DFT-PBEsol run on Bi2InS4I [No. 12], (0 1 0) surface, 7.9 Å thin film finished: calculated band gap = 2.11 eV
PBEsol+SOC run on MgGaAlO4 [No. 8], neutral Al vacancy (6-fold site), 28-atom supercell finished: total magnetic moment per cell = 3 μB, max. atomic spin moment ms = 0.557 μB, largest single-atom μ_orb (magnitude) = 0.004 μB
rVV10 run on ordered TiPtS1.5Se2.5 [No. 6], neutral S vacancy (site 1 of 3), 24-atom supercell finished: density of electronic states g(E) within roughly 0.4 eV on either side of the Fermi level = 0.442 states/eV per atom
DFT (LDA) run on Nb4W2SiGe3 [Amm2] finished: enthalpy of formation = -0.32 eV atom⁻¹
PBEsol+D3(BJ) run on MgCd2STeSe [C2/c] (remark: doubtful: the gap is so narrow that the bands may be crossed or inverted) finished: calculated band gap = 0.02 eV
DFT-r2SCAN run on Zr2Ta3Ir [No. 194], (10-10) surface, 4.8 Å thin film finished: average nearest-neighbour interatomic distance = 2.735 Å, vertical distance between the film's topmost and bottommost nuclei = 2.786 Å, minimum interatomic distance = 2.557 Å
DFT-HSE06 run on ordered Sn0.1875Ge0.8125 [No. 8] finished: density of electronic states g(E) within roughly 0.4 eV on either side of the Fermi level = 0.074 states/eV per atom
DFT-r2SCAN run on AlGaS2Se [Cc] finished: volume = 24.7 A^3/atom
DFT-HSE06 run on Ga4BAs3Sb2 [No. 8], neutral Sb-on-As antisite (site 1 of 3), 30-atom supercell finished: calculated widest band gap in the vicinity of the Fermi level = 0.935 eV, calculated occupied-unoccupied gap = 0.935 eV
HISS+SOC run on Ba2AuP [R3m], (11-20) surface, 4.6 Å film finished: EA = 1.72 eV
PET-OMAD-S (machine-learned potential) run on Nb2Ru [No. 164] finished: enthalpy of formation = -0.21 eV atom⁻¹
r2SCAN+SOC run on Zr2InGa2 [P4/mbm], Al substituting for Ga, 1 in 12 finished: density of electronic states g(E) within roughly 0.4 eV on either side of the Fermi level = 0.446 states/eV per atom
DFT-HSE06 run on Ti3Rh2NiGaAl2 [No. 38], neutral interstitial N, 27-atom host supercell, chemical potentials taken from the elemental phases (remark: doubtful: it includes the strain energy of another functional's geometry) finished: formation energy E_f = -0.03 eV
DFT-r2SCAN run on MgSiPAs [No. 9] finished: enthalpy of formation = -0.47 eV atom⁻¹
MACE-MPA-0 (machine-learned potential) run on β-OsP4 finished: volume = 15.5 A^3/atom
DFT-PBEsol run on Ca2Pd3Si [No. 166], Ge-for-Si substitution, site fraction 1/4 finished: substitution energy = 0.12 eV
DFT-r2SCAN run on Sn2Se3 [No. 167], (0001) surface, 6.5 Å thin film finished: γ_surf = 0.05 J/m2
DFT-HSE06 run on Zr3Pt3ZnAl2, (010) film, about 12 Å thick ({10-10} on the underlying hexagonal axes), with Ni for the outermost Pt finished: E_vac − EF = 3.83 eV
DFT-PBEsol run on Ti4SbN2S [No. 187], (11-20) surface, 4.8 Å thin film finished: E_vac − EF = 3.86 eV
evGW@r2SCAN run on Pb6Te3SeBr4 [No. 1] finished: calculated band gap = 1.68 eV
DFT-r2SCAN run on ordered ZnS0.5Se0.25Te0.25 [No. 82], neutral S-on-Se antisite, 32-atom host supercell, chemical potentials taken from the elemental phases finished: formation energy E_f = -0.19 eV
PET-MAD-S 1.6 (machine-learned potential) run on NbZrTi2As2 [Cmcm] finished: bulk modulus B0 = 130 GPa
WC run on MgGeSb2 [No. 156], (11-20) surface, 8.9 Å thin film (remark: doubtful: it includes the strain energy of another functional's geometry) finished: γ_surf = 0.27 J/m2
DFT-PBEsol run on Y3PAs2 [No. 71] finished: volume = 23.2 A^3/atom